Simulation summary

HSE06 run on MgCa₂Te₂S [Immm, No. 71] (remark: doubtful: the cell and its end members may not have kept one structure) finished: ΔE_mix vs. Immm Ca₂MgS₃ and Immm Ca₂MgTe₃ = 41.55 meV atom⁻¹